First-principles data

| Crystal | Case | Functional | Remark | Result |
|---|---|---|---|---|
| rock-salt MgO with 4 Be for Mg in 16 formula units | one quasi-random cell, (111) film at +1% biaxial strain, space group P1 | r2SCAN+rVV10 | not checked against measurements; for one orientation of the dopants | mean bond length of Be 1.593 Å; shortest bond of Be 1.546 Å; effective coordination number of Be 2.9; largest displacement of Be from its ideal site 1.00 Å; mean bond length of Mg 2.089 Å; shortest bond of Mg 1.972 Å |
| rock-salt-structured MgO with Mg-site Be substitution (4 in 16 f.u.) | single SQS, (001) film coherently strained to VN, space group P1 | r2SCAN+rVV10 | not checked against measurements | mean bond length of Be 1.591 Å; shortest bond of Be 1.541 Å; effective coordination number of Be 2.9; largest displacement of Be from its ideal site 0.92 Å; mean bond length of Mg 2.065 Å; shortest bond of Mg 1.952 Å |
| rock-salt MgO with 2 Be for Mg in 16 formula units | one quasi-random cell, (001) film clamped to the lattice of TiN, space group P1 | r2SCAN+rVV10 | not checked against measurements | mean bond length of Be 1.622 Å; shortest bond of Be 1.589 Å; effective coordination number of Be 3; largest displacement of Be from its ideal site 0.82 Å; mean bond length of Mg 2.092 Å; shortest bond of Mg 2.000 Å |
| rock-salt-structured MgO with Mg-site Be substitution (8 in 16 f.u.) | stress-free P1 structure, lowest-energy arrangement identified | r2SCAN+rVV10 | not checked against measurements; the rock-salt cell is probably only metastable; the rock-salt cell is far from its ideal form | mean bond length of Be 1.608 Å; shortest bond of Be 1.470 Å; effective coordination number of Be 3.4; largest displacement of Be from its ideal site 1.23 Å; mean bond length of Mg 2.050 Å; shortest bond of Mg 1.930 Å |
| the 180° domain wall on (31-40) in wurtzite BeO | an IDB* with a kink every 3½ cells, whose step moves those kinks, at +4% biaxial strain across the polar axis | r2SCAN+rVV10 | - | mean bond length of Be (inside a domain) 1.679 Å; mean bond length of Be (at the wall) 1.675 Å; mean bond length of Be (at the moving wall's transition state) 1.679 Å |